{"compound": "La1 Na1 O6 Zr2", "space_group": "Imm2, #44", "system": "under uniaxial strain of +2% in the [010] direction", "method": "PBEsol", "V/N [Å3/atom]": 14}